Computed values

- TiRhAs in P-62m, (10-10) surface, 22.3 Å film: r2SCAN surface energy 1.99 J m-2
- SrPdSb(11-20) slab in P6<sub>3</sub>/mmc, slab thickness = 11.2 Å: BEEF-vdW (remark: doubtful: it includes the strain energy of another functional's geometry) surface energy 0.82 J m-2
- MgZrN2 in I41/amd, (101) surface, 16.0 Å film: HSE06 surface energy 1.58 J m-2
- MgAl<sub>2</sub>GeO<sub>6</sub>(010) slab in C2/c, slab thickness = 10.2 Å: PBEsol surface energy 1.47 J m-2
- La<sub>5</sub>P<sub>4</sub>S(100) slab in I4/mmm, slab thickness = 8.4 Å: HSE06 (remark: doubtful: it includes the strain energy of another functional's geometry) surface energy 1.23 J m-2
- sodium azide(10-10) slab in R-3m, slab thickness = 6.3 Å: LAK (remark: doubtful: it includes the strain energy of another functional's geometry) surface energy 0.44 J m-2
- TaPd<sub>2</sub>Cu(110) slab in P4/mmm, slab thickness = 4.0 Å: r2SCAN surface energy 2.06 J m-2
- La3NTeSe in P21/m, (010) surface, 4.2 Å film: r2SCAN+SOC (remark: doubtful: it includes the strain energy of another functional's geometry) surface energy 0.73 J m-2
- TiRh<sub>6</sub>Al<sub>5</sub>(010) slab in Cmmm, slab thickness = 6.3 Å: HSE06 (remark: doubtful: it includes the strain energy of another functional's geometry) surface energy 2.01 J m-2
- TiNi<sub>3</sub>Zn<sub>2</sub>(101) slab in P4/mmm, slab thickness = 10.5 Å: OFR2 (remark: doubtful: it includes the strain energy of another functional's geometry) surface energy 2.13 J m-2
- Ca<sub>3</sub>Mg<sub>2</sub>In<sub>2</sub>(010) slab in Immm, slab thickness = 10.0 Å: SevenNet-0 (machine-learned potential) surface energy 0.55 J m-2
- Co3PtNi2 in C2/m, (100) surface, 11.4 Å film: PET-OMat-S (machine-learned potential) surface energy 2.12 J m-2
- ordered Hf<sub>0.25</sub>Ti<sub>0.75</sub>As<sub>0.5</sub>P<sub>0.5</sub>(11-20) slab in P3m1, slab thickness = 3.6 Å: optB88-vdW (remark: doubtful: it includes the strain energy of another functional's geometry) surface energy 1.36 J m-2
- Ca<sub>3</sub>MgIn<sub>4</sub>(110) slab in P4/mmm, slab thickness = 5.3 Å: PBEsol (remark: doubtful: the cells may differ in a second way, such as a distortion that only some of them made, so their differences needn't come from the stated change) surface energy 0.63 J m-2
- Nb<sub>6</sub>Ru<sub>7</sub>(10-11) slab in R-3m, slab thickness = 8.7 Å: HSE06 (remark: doubtful: it includes the strain energy of another functional's geometry) surface energy 2.48 J m-2
- W5Ag in Cmmm, (100) surface, 9.1 Å film: HISS (remark: doubtful: it includes the strain energy of another functional's geometry) surface energy 3.15 J m-2